DFT results

formula & symmetry & case & theory & work function [eV] \\
\hline
Mn3 Nb1 Ta2 & P-3m1, No. 164 & (10-13) surface plane, non-spin-polarized & r2SCAN & 4.29 \\